{"compound": "Li2BiSbTe4", "space_group": "P2/m, #10", "system": "neutral F_i, 32-atom cell, from the pure elements", "method": "DFT-LDA", "remark": "doubtful: it includes the strain energy of another functional's geometry", "E_f [eV]": -2.73}
{"compound": "NaAlPO4F", "space_group": "C2/c", "system": "neutral Al-on-P antisite, 48-atom cell, from the pure elements", "method": "SevenNet-l3i5 (machine-learned potential)", "E_f [eV]": 4.04}
{"compound": "La8Rh5Ag", "space_group": "I-4, #82", "system": "Ir_Rh (site 2 of 2), 1 in 10", "method": "r²SCAN+SOC", "density of states N(E) averaged over approximately E_F ± 0.4 eV [states/eV per atom]": 0.603}
{"compound": "Al5As3Se3", "space_group": "Pm, #6", "system": "neutral V_As (site 2 of 2), 33-atom cell", "method": "RS-DDH", "calculated largest gap near E_F [eV]": 0.874, "calculated energy separation between the highest filled and lowest empty states [eV]": 0.874, "total magnetization of the cell [Bohr magnetons]": 1, "maximum site-projected spin moment [Bohr magnetons]": 0.089}
{"compound": "In2GaSe2S", "space_group": "P3m1", "method": "DSH", "calculated largest gap near E_F [eV]": 1.732, "calculated energy separation between the highest filled and lowest empty states [eV]": 1.732}
{"compound": "Rb2AgBiCl6", "space_group": "I4/m, #87", "system": "(100) face, 7.3 Å film", "method": "r²SCAN+D3(BJ)-ATM", "electron affinity (EA) [eV]": 3.49}
{"compound": "MgRuIrSn", "space_group": "F-43m, #216", "method": "PBEsol+DMFT", "max. long-lived d moment (PM state) [Bohr magnetons]": 0.064, "maximum equal-time d-shell moment [Bohr magnetons]": 1.361, "mass enhancement m*/m": 1.118}
{"compound": "Ca2Pd3Ag", "space_group": "R-3m, #166", "method": "LAK", "density of states N(E) averaged over approximately E_F ± 0.4 eV [states/eV per atom]": 0.386}
{"compound": "Hf7NbIn4", "space_group": "Cm, #8", "method": "r2SCAN meta-GGA", "mean bond length at the Nb site for 10-fold coordination [Å]": 3.070, "mean bond length at the Hf site for 10-fold coordination [Å]": 3.098}
{"compound": "Sc4BiS2", "space_group": "P21/m, #11", "method": "r2SCAN meta-GGA", "lattice parameter along the a axis [Å]": 3.845, "unit-cell parameter b [Å]": 12.44, "unit-cell edge length c [Å]": 6.395}
{"compound": "WPt5Cu4", "space_group": "P4/mmm, #123", "system": "(110) face, 7.8 Å film", "method": "r²SCAN+SOC", "work function Φ [eV]": 5.11}
{"compound": "Al2SiSe", "space_group": "I-42d, #122", "method": "DFT (PBEsol)", "calculated E_g [eV]": 1.06}
{"compound": "CoAu5In4", "space_group": "Cm, #8", "system": "(010) face, 8.8 Å film", "method": "HSE06 hybrid DFT", "magnetic moment per atom [Bohr magnetons per atom]": 0.20}
{"compound": "pyrite-type PdN2", "method": "HSE06 hybrid DFT", "calculated energy separation between the highest filled and lowest empty states [eV]": 0.141}
{"compound": "LiGeBiTe3", "space_group": "P3m1", "method": "PET-OMat-S (machine-learned potential)", "G_VRH [GPa]": 16.51, "VRH-averaged elastic modulus E [GPa]": 41.82, "C11 [GPa]": 54.76, "C12 [GPa]": 16.77, "C13 [GPa]": 18.99, "C33 [GPa]": 49.60}
{"compound": "MgPb2S3", "space_group": "P-3m1, #164", "method": "r2SCAN meta-GGA", "calculated largest gap near E_F [eV]": 0.733, "calculated energy separation between the highest filled and lowest empty states [eV]": 0.733}